formula & case & method & substitution energy E_sub [eV] \\
\hline
AlB2-type B₂Mg & Ta_Mg, 1 in 18 & r²SCAN+SOC & -1.90 \\